Calculated properties

Formula	Symmetry	System	Theory	Remark	Result	expt.
CoNiSi2	Pmc2_1, orthorhombic	-	DFT (r2SCAN)	-	atomic volume 12 Å^3/atom	-
TaS2	R-3m, rhombohedral	-	rev-vdW-DF2	-	near-Fermi-level density of states (DOS, window half-width ≈ 0.2 eV) 0.506 states/eV per atom	-
SrCd2YTe4	Imma, orthorhombic	Imma-ordered, unlike-pair fraction 62%	hybrid DFT (HSE06)	-	near-Fermi-level density of states (DOS, window half-width ≈ 0.4 eV) 0.374 states/eV per atom	-
K2TeBr4I2	C2/m, monoclinic	-	DFT-PBEsol	-	lowest q = 0 optical phonon frequency ν_opt (minus sign if imaginary) 24.78 cm^-1	-
MgHfPb2O6	F-43m	-	AM05	-	atomic volume 14 Å^3/atom	-
Cs4IrS4	C2/m, monoclinic	-	r2SCAN+D3(BJ)	not the ground state	highest spin moment of any atom 1.369 μ_B	-
ZnTe	P6422	-1.2% biaxial strain in the (11-20) plane	M05	-	theoretical bandgap energy 1.9 eV	unstrained ZnTe (F-43m): band gap 2.26 eV (bulk)
Ti2O3	Ia-3, cubic	at the lattice parameters of Mn2O3	DFT-PBEsol	-	mean NN distance 1.988 Å; mean bond length between the Ti site and its 6 nearest neighbours 2.026 Å	-
FePd2Cu	I4/mmm	spins up-up-down-down	DFT-PBEsol	-	mean NN distance 2.613 Å	-
POCl3	Pmn2_1, orthorhombic	at 3 GPa	r2SCAN+D3(BJ)	-	median of the optical transition energies 10.69 eV	-
C20H20F6O4PS12	P-1, triclinic	-	rVV10	-	lowest q = 0 optical phonon frequency ν_opt (minus sign if imaginary) 36.01 cm^-1	-
Ti4CoCu3	I4mm, tetragonal	(001)-plane biaxial strain: +1.6%	DFT (r2SCAN)	-	atomic volume 14 Å^3/atom	-